Simulation summary

gas-phase dissociation SnCl3(OMe) → SnCl2(OMe) + Cl | PBE0-D3(BJ)//ωB97X-D3(BJ) (remark: not checked against measurements) | bond cleavage energy at 0 K: 3.50 eV
removal of OH from gaseous RuCl(OH) to leave RuCl | r2SCAN-D4//ωB97X-D3(BJ) (remark: not checked against measurements) | bond cleavage energy at 0 K: 3.97 eV
the gas-phase dissociation c-Si5H10 → H9Si5 (SMILES [SiH]1[SiH2][SiH2][SiH2][SiH2]1) + H, parent molecule: cyclopentasilane | B2GP-PLYP-D3(BJ)//ωB97X-D3(BJ) (remark: not checked against measurements) | bond cleavage energy at 0 K: 3.54 eV
the gas-phase dissociation GaMe2(tBu) → GaMe2 + tBu | r2SCAN-D4//ωB97X-D3(BJ) (remark: not checked against measurements) | bond cleavage energy at 0 K: 2.42 eV
TaBr + Br channel of gas-phase TaBr₂ dissociation | B2GP-PLYP-D3(BJ)//ωB97X-D3(BJ) (remark: not checked against measurements; includes a large, rough spin-orbit shift; a ground state's spin is unsure; spin-contaminated) | bond cleavage energy at 0 K: 4.56 eV
gas-phase dissociation ScCl2(SMe) → ScCl2 + SMe | ωB97M-V//ωB97X-D3(BJ) (remark: not checked against measurements; unsure, as CCSD(T) disagrees) | bond cleavage energy at 0 K: 3.61 eV
gas-phase dissociation SbMe3 → SbMe2 + CH3 | r2SCAN-D4//ωB97X-D3(BJ) (remark: not checked against measurements) | bond cleavage energy at 0 K: 2.29 eV
removal of NH₂ from gaseous NbO(NH₂)₂ to leave NbO(NH₂) | ωB97M-V//ωB97X-D3(BJ) (remark: not checked against measurements) | bond cleavage energy at 0 K: 4.53 eV
gas-phase dissociation Ir(MeCp)(CO)2 → Ir(MeCp)(CO) + CO | ωB97M-V//ωB97X-D3(BJ) (remark: not checked against measurements; a ground state's spin is unsure) | bond cleavage energy at 0 K: 2.80 eV
the gas-phase dissociation TaF2(OH) → TaF2 + OH | r2SCAN-D4//ωB97X-D3(BJ) (remark: not checked against measurements; a ground state's spin is unsure) | bond cleavage energy at 0 K: 5.36 eV
gas-phase dissociation ZrCl2(OiPr) → ZrCl(OiPr) + Cl | r2SCAN-D4//ωB97X-D3(BJ) (remark: not checked against measurements; a ground state's spin is unsure) | bond cleavage energy at 0 K: 5.40 eV
gas-phase dissociation SiMe(NMe2)2 → Si(NMe2)2 + CH3 | PBE0-D3(BJ)//ωB97X-D3(BJ) (remark: not checked against measurements) | bond cleavage energy at 0 K: 1.86 eV
SnCl + H channel of gas-phase SnHCl dissociation | r2SCAN-D4//ωB97X-D3(BJ) (remark: not checked against measurements) | bond cleavage energy at 0 K: 2.46 eV
gas-phase dissociation InMe(NEtMe) → InMe + NEtMe | B2GP-PLYP-D3(BJ)//ωB97X-D3(BJ) (remark: not checked against measurements) | bond cleavage energy at 0 K: 1.07 eV
the gas-phase dissociation TaCl2(NH2) → TaCl(NH2) + Cl | CCSD(T)//ωB97X-D3(BJ) (remark: not checked against measurements; a ground state's spin is unsure) | bond cleavage energy at 0 K: 4.84 eV
the gas-phase dissociation Sn(tBu)(NMe2) → Sn(tBu) + NMe2 | ωB97M-V//ωB97X-D3(BJ) (remark: not checked against measurements) | bond cleavage energy at 0 K: 2.62 eV
the gas-phase dissociation SnClBr3 → SnClBr2 + Br | PBE0-D3(BJ)//ωB97X-D3(BJ) (remark: not checked against measurements) | bond cleavage energy at 0 K: 2.93 eV
the gas-phase dissociation Co(CO)2(NO)(CNMe) → Co(CO)(NO)(CNMe) + CO, CNMe: methyl isocyanide | ωB97M-V//ωB97X-D3(BJ) (remark: not checked against measurements; spin-contaminated) | bond cleavage energy at 0 K: 1.14 eV
AlCl(OSiH₃) + Cl channel of gas-phase AlCl₂(OSiH₃) dissociation | B2GP-PLYP-D3(BJ)//ωB97X-D3(BJ) (remark: not checked against measurements) | bond cleavage energy at 0 K: 4.94 eV
gas-phase dissociation GeCl3(OMe) → GeCl3 + OCH3 | B2GP-PLYP-D3(BJ)//ωB97X-D3(BJ) (remark: not checked against measurements) | bond cleavage energy at 0 K: 3.70 eV
the gas-phase dissociation WO2(NMe2) → WO2 + NMe2 | ωB97M-V//ωB97X-D3(BJ) (remark: not checked against measurements; spin-contaminated) | bond cleavage energy at 0 K: 4.31 eV
Mn(CO) + Cl channel of gas-phase MnCl(CO) dissociation | B2GP-PLYP-D3(BJ)//ωB97X-D3(BJ) (remark: not checked against measurements; spin-contaminated; a ligand is only loosely held, with no true bond) | bond cleavage energy at 0 K: 3.70 eV
gas-phase dissociation Ru(CO)4(SMe2) → Ru(CO)3(SMe2) + CO | PBE0-D3(BJ)//ωB97X-D3(BJ) (remark: not checked against measurements) | bond cleavage energy at 0 K: 1.31 eV
gas-phase dissociation Rh(Me-amd) → Rh + Me-amd, Me-amd: N,N'-dimethylacetamidinato | PBE0-D3(BJ)//ωB97X-D3(BJ) (remark: not checked against measurements; a ground state's spin is unsure; an atom's spin-orbit lowering may be too small) | bond cleavage energy at 0 K: 2.74 eV